In₃PAsSb (11-20) surface (P3m1, trigonal), 6.5 Å thick film / MACE-MPA-0 (machine-learned potential) / E_surf 0.4 J m⁻²
Co₃Ag (1 0 0) surface (Pmmn, orthorhombic), 8.2 Å thick film / EAM (force field) / E_surf 1.5 J m⁻²
CoNiSi4 (P4/mmm), (101) surface, 12.3 Å film / GGA-PBE (remark: doubtful: it includes the strain energy of another functional's geometry) / E_surf 1.3 J m⁻²
Au₄Ag (10-11) surface (R-3m, rhombohedral), 7.6 Å thick film / EAM (force field) / E_surf 1.1 J m⁻²
Ga2NAs (P3m1), (11-20) surface, 5.4 Å film / GGA-PBE / E_surf 0.3 J m⁻²
ordered In₀.₅Al₀.₅N (11-20) surface (P3m1, trigonal), 6.6 Å thick film / PET-OMat-S (machine-learned potential) / E_surf 1.3 J m⁻²
ordered Al₂P₀.₅Sb₀.₅Bi (11-20) surface (P3m1, trigonal), 8.7 Å thick film / PET-OMAD-S (machine-learned potential) / E_surf 0.4 J m⁻²
B20 CoSi (P213), (001) surface, 11.1 Å film / rSCAN (remark: doubtful: it includes the strain energy of another functional's geometry) / E_surf 2.1 J m⁻²
Zn₂CdO₃ (1 0 0) surface (Cmc2₁, orthorhombic), 10.2 Å thick film / BLYP+D3(BJ) (remark: doubtful: it includes the strain energy of another functional's geometry) / E_surf 1.5 J m⁻²
ordered RuGe₀.₅Si₀.₅ (0 0 1) surface (P2₁, monoclinic), 9.5 Å thick film / PET-MAD-S 1.6 (machine-learned potential) / E_surf 2.3 J m⁻²
chalcopyrite AgAlSe₂ (1 1 0) surface, 10.4 Å thick film / GGA-PBEsol / E_surf 0.4 J m⁻²
TaWMo (Fmm2), (010) surface, 4.6 Å film / EAM (force field) / E_surf 2.2 J m⁻²
PbGeSSe (Pmn21), (110) surface, 7.6 Å film / MS2 (remark: doubtful: it includes the strain energy of another functional's geometry) / E_surf 0.3 J m⁻²
Ta₄N₅ (0 0 1) surface (I4/m, tetragonal), 6.4 Å thick film / GGA-PBE / E_surf 1.4 J m⁻²
ordered Cs₀.₅Rb₀.₅Cl (10-10) surface (P-3m1, trigonal), 16.0 Å thick film / GGA-PBEsol / E_surf 0.2 J m⁻²
PbCl₂ (1 1 0) surface (Fm-3m, cubic), 4.9 Å thick film / LDA (VWN) (remark: doubtful: it includes the strain energy of another functional's geometry) / E_surf 0.2 J m⁻²
HfPtGe₂ (1 0 0) surface (Pmn2₁, orthorhombic), 3.9 Å thick film / r²SCAN (remark: doubtful: it includes the strain energy of another functional's geometry) / E_surf 1.3 J m⁻²
BaNi₂As₂ (0 0 1) surface (C2/m, monoclinic), 7.8 Å thick film / optB88-vdW / E_surf 0.7 J m⁻²
YScIn2N4 (Cm), (010) surface, 6.6 Å film / GGA-PBEsol / E_surf 2.0 J m⁻²
TiNbGe₄ (1 1 0) surface (F222, orthorhombic), 6.5 Å thick film / r²SCAN / E_surf 1.4 J m⁻²
rock-salt CaSe (1 1 0) surface, 10.4 Å thick film / DFT-LDA / E_surf 1.0 J m⁻²
Mg₃Sc (1 1 1) surface (Pm-3m, cubic), 7.8 Å thick film / r²SCAN (remark: doubtful: it includes the strain energy of another functional's geometry) / E_surf 1.0 J m⁻²
PdNiSi2 (Pmc21), (010) surface, 11.7 Å film / GGA-PBEsol / E_surf 2.1 J m⁻²
GaSb (1 1 0) surface, 6.4 Å thick film / DFT-LDA / E_surf 0.7 J m⁻²
L12 Pd3Fe (Pm-3m), (111) surface, 6.6 Å film / GGA-PBEsol / E_surf 1.8 J m⁻²
Co₃Al₄ (0 1 0) surface (Cm, monoclinic), 6.8 Å thick film / DFT-LDA (remark: doubtful: it includes the strain energy of another functional's geometry) / E_surf 2.5 J m⁻²
alpha-LiAlO2 (R-3m), (11-20) surface, 8.5 Å film / GGA-PBE / E_surf 2.0 J m⁻²
Co₃Ni₂Si₁₀ (0 0 1) surface (C2/m, monoclinic), 8.0 Å thick film / r²SCAN (remark: doubtful: it includes the strain energy of another functional's geometry) / E_surf 2.0 J m⁻²
SnS₂ (1 1 0) surface (I-42d, tetragonal), 5.7 Å thick film / RPBE+D3 (remark: doubtful: it includes the strain energy of another functional's geometry) / E_surf 0.4 J m⁻²
ZrTiVN₃ (11-20) surface (P3m1, trigonal), 4.6 Å thick film / r²SCAN / E_surf 2.7 J m⁻²
ordered ZnS₀.₂₅Se₀.₂₅Te₀.₅ (0 1 0) surface (Cm, monoclinic), 10.4 Å thick film / GGA-PBE / E_surf 0.2 J m⁻²
CoNiGeSi (1 0 0) surface (P2₁, monoclinic), 9.0 Å thick film / PET-OMat-S (machine-learned potential) / E_surf 0.9 J m⁻²